Calculated properties

Q: What does r²SCAN+rVV10 give for a neutral La vacancy in KLaFe2O6 (P4/mmm) (40-atom cell, from the pure elements)?
A: The formation energy is 12.99 eV.

Task: estimate the HISS result for a (100)-oriented double perovskite OsCuSr2O6 surface (8.0 Å thick).
Answer: calculated band-gap energy 0.70 eV

Q: What does r²SCAN give for Ca substituting for Y in YMnNi4 (F-43m) (1 in 4)?
A: The a is 6.887 Å, the avg. dopant–NN distance (16 neighbors) is 2.890 Å and the volumetric strain based on volume per atom is -0.038 %.

Q: What does SevenNet-l3i5 (machine-learned potential) give for OsKF6 (R-3)?
A: The heat of formation is -2.19 eV atom⁻¹.

Task: estimate the PBEsol result for a (100)-oriented SnCuAg2Se4 surface (I-4) (8.8 Å thick).
Answer: surface energy per unit area 0.50 J m⁻²

Q: What does LDA give for YNaRbCsCl6 (F-43m)?
A: The volume per atom is 27.7 Å^3/atom.

Q: What does HSE06 give for a substitutional gallium impurity at the arsenic site in Ag3AsS4 (Pmn21) (1/4 substitution) (remark: doubtful)?
A: The calculated maximum bandgap in the neighbourhood of the Fermi energy is 1.330 eV.

Q: What does PBEsol give for a substitutional selenium impurity at the chlorine site in NaCl (Immm) (1-in-16 doping, with +0.75% equibiaxial strain parallel to (110))?
A: The ΔE_sub is 3.56 eV.

Q: What does PBEsol give for AlCdSbSe (R3m)?
A: The heat of formation is -0.38 eV atom⁻¹.

Task: estimate the PBEsol result for Ga2Cu5Au (I4/mmm).
Answer: near-Fermi-level density of states (DOS, window half-width ≈ 0.4 eV) 0.302 states/eV per atom

Experimentally, CaF2 (fluorite, Fm-3m) has a surface energy of 0.45 J/m² (controlled cleavage).
Q: What does PET-OMat-S+D3(BJ) (machine-learned potential) give for a (311)-oriented alpha-CaF2 surface (6.5 Å thick)?
A: The surface energy per unit area is 1.04 J m⁻².

Q: What does r²SCAN give for the (100) surface of EuPdGe3 (I4mm) (8.9 Å film)?
A: The electron work function is 4.11 eV.

Task: estimate the r²SCAN result for a (110)-oriented Tl2PdF6 surface (Fm-3m) (12.1 Å thick).
Answer: E_vac − E_CBM 5.64 eV

Q: What does HSE06 give for a (11-20)-oriented LuFrS2 surface (R-3m) (4.0 Å thick)?
A: The calculated min. direct gap is 3.712 eV.

Task: estimate the r²SCAN result for Ni2AlO4 (I41/amd).
Answer: a 5.723 Å and length of lattice vector c 8.088 Å

Q: What does r²SCAN give for a (110)-oriented RhFeTi4 surface (P4/mmm) (8.5 Å thick)?
A: The electron work function is 4.20 eV.

Task: estimate the r²SCAN+D3(BJ)-ATM result for a substitutional sulfur impurity at the bromine site (site 2 of 2) in K2RbSbBr6 (R3) (1/18 substitution) (remark: doubtful: it includes the strain energy of another functional's geometry).
Answer: ΔE_sub 2.25 eV

Experimentally, SnWO4 (phase not stated) has a formation enthalpy of -1163 kJ/mol (298 K).
Q: What does r²SCAN give for cubic SnWO4?
A: The heat of formation is -1.99 eV atom⁻¹.

Q: What does HSE06 give for a substitutional nickel impurity at the gold site (10-fold site) in Au5MgAs (P4/mmm) (1/20 substitution) (remark: doubtful: it includes the strain energy of another functional's geometry)?
A: The ΔE_sub is -0.05 eV.

Q: What does r²SCAN+D3(BJ) give for the (100) surface of RbAgO2 (C2/c) (9.8 Å film)?
A: The valence band maximum below the vacuum level is 5.42 eV.

Task: estimate the PBEsol result for a neutral interstitial oxygen atom in Al5InN4P2 (Cm) (36-atom supercell, referenced to the pure elements).
Answer: formation energy -2.28 eV

Task: estimate the r²SCAN result for a substitutional indium impurity at the tin site (4-fold site) in Sn3GaZn4Sr2 (P-4m2) (1/12 substitution).
Answer: near-Fermi-level density of states (DOS, window half-width ≈ 0.4 eV) 0.251 states/eV per atom

Q: What does LDA give for a neutral K interstitial in K8Na3Tl13 (R-3m) (24-atom cell) (remark: doubtful: the average over energy may be far from the value at the Fermi level itself, and can even change the other way)?
A: The near-Fermi-level density of states (DOS, window half-width ≈ 0.4 eV) is 0.376 states/eV per atom.

Q: What does SG4 give for a substitutional indium impurity at the tin site (site 2 of 3) in Sn3Cu2Au (P-3m1) (1/18 substitution)?
A: The near-Fermi-level density of states (DOS, window half-width ≈ 0.4 eV) is 0.335 states/eV per atom.

Q: What does LDA give for a (010)-oriented ordered Rb0.5K0.5N2 surface (C2/m) (4.4 Å thick)?
A: The calculated band-gap energy is 0.00 eV.

Q: What does PBEsol give for a substitutional nitrogen impurity at the oxygen site (site 4 of 4) in Hf2PbBaO6 (Pmm2) (N doping level: 16.7%) (remark: doubtful: the moment doesn't fit the electron count, so bands are partly filled on this k-mesh)?
A: The calculated maximum bandgap in the neighbourhood of the Fermi energy is 2.133 eV and the calculated energy gap between occupied and unoccupied states is 0.000 eV.

Q: What does optB86b-vdW give for Pd8PtTe6 (Cm) (close pair) (remark: doubtful: it includes the strain energy of another functional's geometry)?
A: The pair interaction energy (negative = attractive) is 0.105 eV.

Q: What does HSE06 give for a (110) film of OsAl (about 11 Å thick, with Ir for the outermost Os)?
A: The near-Fermi-level density of states (DOS, window half-width ≈ 0.2 eV) is 0.470 states/eV per atom.

Task: estimate the HSE06 result for a (010)-oriented Cu5Ag surface (Amm2) (7.9 Å thick).
Answer: near-Fermi-level density of states (DOS, window half-width ≈ 0.2 eV) 0.251 states/eV per atom

Q: What does PBEsol give for Mg5TiIr6 (Immm)?
A: The volume per atom is 14.6 Å^3/atom.

Q: What does HSE06 give for a (110)-oriented Zn2CuTi3 surface (P4/mmm) (5.9 Å thick) (remark: doubtful: it includes the strain energy of another functional's geometry)?
A: The surface energy per unit area is 1.85 J m⁻².

Q: What does r²SCAN give for a substitutional arsenic impurity at the sulfur site in Cd3SSe2 (Cc) (1/6 substitution)?
A: The ΔE_sub is 2.44 eV.